| Formula | Space group | Case | Method | Result |
|---|---|---|---|---|
| monoclinic SnI2 (tin diiodide) | C2/m | - | rVV10 | volume 39.3 Å³ per atom |
| tetragonal YTaGe(1 0 0) | P4/nmm | 10.0 Å film | r²SCAN+SOC | surface energy 1.90 J/m² |
| Sn2Si4CGe5 | R3 | - | HSE06 hybrid DFT | energy of formation 0.25 eV per atom |
| triclinic SrV4O10 | P-1 | Pd_V (site 2 of 4), 1 in 8 | B3PW91 | calculated gap between filled and empty levels 1.525 eV; net spin moment of the cell 2.999 μB; largest spin moment on one atom 0.936 μB |
| PtNi3Al4 | I4/mmm | Sn substituting for Al, 1 in 16 | r2SCAN meta-GGA | density of states within about 0.4 eV of the Fermi level 0.409 states/eV per atom |
| monoclinic CaV2O6 (calcium metavanadate) | C2/m | Cr_V, 1 in 6 | DFT (PBEsol) | lattice constant a 10.47 Å; lattice constant b 3.632 Å; lattice constant c 7.093 Å; mean distance from the doped site to its 5 nearest neighbours 1.791 Å; change in volume per atom -2.480 % |
| tetragonal ScHf2Pt9 | P4/mmm | neutral O_i, 24-atom cell | HISS | density of states within about 0.4 eV of the Fermi level 0.314 states/eV per atom |
| Au3Ag3Ga | P63/m | Cd substituting for Ga, 1 in 4 | PET-OMat-S (machine-learned potential) | substitution energy -0.11 eV |
| Hf2Si (dihafnium silicide) | - | film with its surfaces parallel to the (100) planes, about 10 Å thick | HSE06 hybrid DFT | calculated band gap 0.00 eV |
| trigonal Ge3Si8C | P3m1 | - | N12 | calculated gap between filled and empty levels 0.000 eV |
| trigonal In2CuAu3Sn3(11-20) | P3m1 | 4.6 Å film | r²SCAN+SOC | work function 4.40 eV |
| tetragonal Fe8Ni(1 1 0) | I4/mmm | 11.9 Å film | r2SCAN meta-GGA | density of states within about 0.2 eV of the Fermi level 0.634 states/eV per atom; spin polarisation near the Fermi level -63.86 %; largest spin moment on one atom 3.065 μB |